DFT results

formula; space group; theory; conduction-band effective mass [m₀]
Cs5CuP2; P63/mmc; r2SCAN+rVV10; 0.40
ordered LiIn0.5Ga0.5Te2; I-4; r2SCAN+rVV10; 0.62
Fr3P2Cl9; P-3m1; r2SCAN+rVV10; 0.66
YCaKCl6; P-31c; r2SCAN+rVV10; 4.50